First-principles data

## CrFeNi₆ (space group P4/mmm), Cr_Ni× (next to 4 Cr and 8 Ni), 32-atom cell, μ_i = μ_i(pure element)
DFT-PBEsol results
remark: doubtful
ΔE_f: 0.23 eV